Computed values

When the reaction H2* + Br* → HBr* + H* on Si/Ti-terminated C54-TiSi2(131) (axes a < b < c) is calculated with harmonic transition-state theory on r2SCAN+rVV10//rev-vdW-DF2 (remark: the same calculation in rev-vdW-DF2 missed its lab check on barriers; DFT didn't follow the whole path), the log10 of the forward rate constant in s⁻¹ at 200 °C, per site at unit coverages is -9.6, the log10 of the forward rate constant in s⁻¹ at 300 °C, per site at unit coverages is -5.7 and the log10 of the forward rate constant in s⁻¹ at 400 °C, per site at unit coverages is -2.9.